First-principles data

1. MnHfF6 in Fm-3m: TPSS net magnetization 0.62 μB per atom
2. tetragonal Zr-Au-Ag compound Zr2Au3Ag in P4mm: PET-OMat-S (machine-learned potential) elastic constant C44 49.03 GPa, VRH Poisson's ratio 0.376